LAK on r2SCAN geometries predicts that an O atom (bonded to 1 Ga and 2 Zn at 1.78 to 2.02 Å) in amorphous In-Ga-Zn-O (In:Ga:Zn = 1:4:1) (non-defective cell, melt-quench realization 5) (remark: such values missed their lab check; a learned potential made the glass) has a ¹⁷O quadrupolar coupling constant C_Q of 4.96 MHz.
LAK on r2SCAN geometries gives an O atom (bonded to 2 In and 1 Ga; 2.75 Å from the defect) at an O vacancy (charge +2; the missing O was bonded to 1 In and 2 Ga; nearest metals Ga at 1.7 Å, In at 2.4 Å, Ga at 2.9 Å, Ga at 3.0 Å and In at 3.4 Å) in amorphous In-Ga-Zn oxide (In:Ga:Zn = 3:2:1) (remark: such values missed their lab check; a learned potential made the glass; includes a lasting rearrangement of the glass; the sign means little, as η is near 1) a ¹⁷O quadrupolar coupling constant C_Q of -2.94 MHz.
HSE06 on r2SCAN geometries gives an O atom (bonded to 2 In, 1 Ga and 1 Zn; 2.60 Å from the defect) at interstitial H (charge -1; as H on metal; nearest metals Ga at 1.6 Å, In at 2.0 Å, Zn at 3.0 Å, Ga at 3.1 Å and In at 3.5 Å) in amorphous In-Ga-Zn oxide (In:Ga:Zn = 2:3:1) (remark: such values missed their lab check; a learned potential made the glass; usually not the lowest form at this charge; includes a lasting rearrangement of the glass) a ¹⁷O quadrupolar coupling constant C_Q of -2.98 MHz.
HSE06 on r2SCAN geometries gives an O atom (bonded to 1 In and 2 Ga; 3.37 Å from the defect) at interstitial H (charge +1; as a hydroxyl; nearest metals Ga at 2.4 Å, Zn at 2.5 Å, In at 2.9 Å, Zn at 3.0 Å and Ga at 3.3 Å) in amorphous InGaZnO4 (cooled at 3 K/ps) (remark: such values missed their lab check; a learned potential made the glass) a ¹⁷O quadrupolar coupling constant C_Q of -4.31 MHz.